CsHgAlF6 (P312), neutral Cs interstitial, 27-atom cell; DFT-HSE06; maximum atomic displacement in the host lattice: 0.902 angstrom
Pd2Zn7Zr3 (C2/m); DFT-r2SCAN; lattice parameter a: 8.952 angstrom; cell length b: 5.168 angstrom; lattice parameter c: 8.891 angstrom
AlFe2 (I4_1/amd); PET-OMat-S (machine-learned potential); cell volume per atom: 12.3 Å³ per atom
AuLi7N2 (Cmmm), neutral V_Au center, 40-atom supercell, referenced to the pure elements; DFT-r2SCAN; ΔEf: 0.87 eV
(10-10) Cu7Ni2 surface (P-31m), 11.2 Å thick film; DFT-PBEsol; electron work function: 4.61 eV
α-rhombohedral boron, Cr_B center (7-fold site), sublattice concentration 1/48; DFT-HSE06 (remark: doubtful: it includes the strain energy of another functional's geometry); ΔE_sub: 1.86 eV
(100) Al3As2In2P3 surface (Imm2), 8.1 Å thick film; DFT-PBEsol; EA: 4.23 eV
CoFeMnV (F-43m); DFT (LDA) (remark: doubtful); DOS within ~0.4 eV of EF: 0.963 states/eV per atom; spin polarization near the Fermi level: -29.43 %; maximum atom-resolved spin moment: 2.189 Bohr magnetons
H4K2Pt (P4_2/mnm); PET-MAD-S 1.6+D3(BJ) (machine-learned potential); cell volume per atom: 17.5 Å³ per atom
Ag2Al (P2_1/m); DFT-r2SCAN; lattice parameter a: 4.802 angstrom; cell length b: 2.999 angstrom; lattice parameter c: 7.208 angstrom; D_calc: 8.110 g cm⁻³; average distance from each atom to its closest neighbor: 2.731 angstrom; angle between the a and c axes of the conventional cell: 106.8 ° [experimental value: Ag2Al (Mg type (hP2), P63/mmc): density = 8.12 g/cm³]
Al3CuTi4 (P4/mmm), Sn_Al center (site 2 of 2), sublattice concentration 1/12; DFT-PBEsol; ΔE_sub: 0.08 eV
(11-20) Al6CoCu2Rh surface (P3m1), 6.1 Å thick film; HSE03; DOS within ~0.2 eV of EF: 0.486 states/eV per atom